NbPd15Se32 (P1)
functional: r2SCAN meta-GGA
bulk modulus: 49 GPa

ZrNi3Ge2 (C2/m)
functional: DFT (PBEsol)
bulk modulus: 178 GPa

rhombohedral Sc₂Ag₂Zn₁₅ (#166)
functional: r2SCAN meta-GGA
bulk modulus: 100 GPa

cubic Mn₂VGa (#225)
functional: r2SCAN meta-GGA
bulk modulus: 103 GPa

monoclinic In₇Ga₈Al₁₆MoO₄₈ (#5)
functional: r2SCAN meta-GGA
bulk modulus: 126 GPa

orthorhombic ScPd₂Sn₂ (#59)
functional: r2SCAN meta-GGA
bulk modulus: 107 GPa

orthorhombic Sr₂PdGa (#38)
functional: r2SCAN+rVV10
bulk modulus: 36 GPa

trigonal Sc₆Ga₂O (#164)
functional: r2SCAN+rVV10
bulk modulus: 87 GPa